Computed values

| Crystal | Symmetry | Method | Remark | Magnetic moment per atom [μ_B/atom] |
|---|---|---|---|---|
| NaAgBi | P-6m2, #187 | r2SCAN | - | 0.00 |
| La2ZnTiO6 | P21/c | r2SCAN | - | 0.00 |
| Y7Cu16FeO32 | C2, #5 | r²SCAN+U | the magnetic order is undecided | 0.05 |
| L12 CrNi3 | - | r2SCAN | - | 0.55 |
| Nd2MgSnO6 | P2_1/c, #14 | HSE06 | 4f moments left out | 0.00 |
| MgAg5Hg2 | Pbam, #55 | BEEF-vdW | - | 0.00 |
| Zr4Sn2CN | Pmma, #51 | r2SCAN | - | 0.00 |
| LiCo11Ga24 | I4/mmm, #139 | r2SCAN | - | 0.00 |